[DFT (PBEsol)] (10-10) AuZn₅ surface in P-62m, 12.4 Å film: work function Φ = 3.93 eV
[WC] (001) Ba₂NiO₄ surface in I4/mmm, 19.3 Å film: work function Φ = 2.57 eV
[vdW-DF] Pt5Ni4 in C2/m, (001) surface, 7.6 Å film: work function Φ = 4.54 eV
[DFT (PBEsol)] (110) HfAu₅Zn₄ surface in P4/mmm, 8.8 Å film: work function Φ = 4.65 eV
[vdW-DF2] Rh5Ni in P4/mmm, (110) surface, 3.8 Å film: work function Φ = 5.21 eV
[DFT (PBEsol)] Y3Ni2CuAl3 in P-62m, (10-10) surface, 18.1 Å film: work function Φ = 3.11 eV
[DFT (PBEsol)] (11-20) YScAu₂Ga₂ surface in P-3m1, 4.4 Å film: work function Φ = 4.18 eV
[HISS] (100) Zr₃Nb₂N₅ surface in C2/m, 18.4 Å film: work function Φ = 4.71 eV